r2SCAN+rVV10 run on monoclinic InNSr2Zn (P21/m, monoclinic) finished: per-atom electron population of the occupied Zn(3d) states = 9.9, band center ε_3d − EF of occupied Zn states = -7.32 eV, per-atom electron population of the occupied In(5s) states = 1.7, band center ε_5s − EF of occupied In states = -5.13 eV, per-atom electron population of the occupied In(5p) states = 2.9, band center ε_5p − EF of occupied In states = -1.32 eV
r2SCAN run on orthorhombic Nb3Ta13 (Amm2, orthorhombic) finished: Fermi-level DOS including spin-orbit effects = 1.29 per eV per atom, SOC-corrected cohesive energy = 7.30 eV/atom
r2SCAN run on Mg5NiAg2 (Pbam) finished: ε2^inter(0.5 eV) = 61, ε2^inter(0.75 eV) = 31, ε2^inter(1 eV) = 28, ε2^inter(1.25 eV) = 31, ε2^inter(1.5 eV) = 31, ε2^inter(2 eV) = 17
HSE06 run on triclinic C16H14N4O5 (P-1, triclinic) finished: calculated band-gap energy = 3.41 eV
r2SCAN run on K2CdPu3O12 (P2/c) finished: hole effective mass at 21° from the normal to the bc plane = 20 mₑ
r2SCAN run on monoclinic AlAu (P21/m, monoclinic) finished: ⟨V_Bader⟩(Au) = 26.9 Å³, ⟨V_Bader⟩(Al) = 7.3 Å³
r2SCAN+rVV10 run on triclinic C4H12O10Sr (P-1, triclinic) finished: elastic tensor component C11 = 50.1 GPa, elastic tensor component C12 = 22.7 GPa, elastic tensor component C13 = 24.5 GPa, elastic tensor component C22 = 54.0 GPa, elastic tensor component C23 = 33.7 GPa, elastic tensor component C33 = 66.0 GPa
r2SCAN run on Ag2Ga2Bi (I4/mmm) finished: plasma frequency ωp = 7.55 eV, root mean square (RMS) electron velocity on the Fermi surface = 10.8 ×10⁵ m/s, resistivity–mean free path product (ρλ) = 9.93 ×10⁻¹⁶ Ω m², lowest plasma frequency ωp = 5.82 eV, highest plasma frequency ωp in any direction = 8.28 eV, resistivity × MFP along the best axis = 8.55 ×10⁻¹⁶ Ω m²
r2SCAN run on Rb3AuSi4 (Pmmn) finished: r²SCAN bandgap excluding SOC = 1.02 eV
r2SCAN run on BaCa2Ge4 (Immm) finished: elastic tensor component C11 = 99.6 GPa, elastic tensor component C12 = 26.8 GPa, elastic tensor component C13 = 24.5 GPa, elastic tensor component C22 = 94.5 GPa, elastic tensor component C23 = 29.3 GPa, elastic tensor component C33 = 66.6 GPa
r2SCAN+rVV10 run on orthorhombic AgNbRb2Se4 (Fddd, orthorhombic) finished: electron effective mass along a = 1.9 mₑ, me* along b = 2.5 mₑ, effective electron mass in the c direction = 8.6 mₑ
r2SCAN run on orthorhombic NiPt6Zn5 (Immm, orthorhombic) finished: Fermi-level DOS including spin-orbit effects = 0.35 per eV per atom, SOC-corrected cohesive energy = 4.08 eV/atom
r2SCAN+rVV10 run on monoclinic Br10RbRe3 (C2/m, monoclinic) finished: CBM effective mass = 13.00 mₑ
r2SCAN+U run on triclinic FeLi2O10Si4 (P-1, triclinic) finished: minimum Si–O interatomic distance = 1.58 Å, minimum Fe–O interatomic distance = 1.97 Å, minimum Li–O interatomic distance = 2.00 Å
r2SCAN run on orthorhombic CaO5Se2 (Pbcn, orthorhombic) finished: minimum Se–O interatomic distance = 1.66 Å, minimum Ca–O interatomic distance = 2.34 Å
r2SCAN run on tetragonal La2Ni4Si3Zn (P-4m2, tetragonal) finished: spectral reflectance R(λ) at 450 nm = 44 %, spectral reflectance R(λ) at 550 nm = 50 %, spectral reflectance R(λ) at 633 nm = 55 %, spectral reflectance R(λ) at 650 nm = 54 %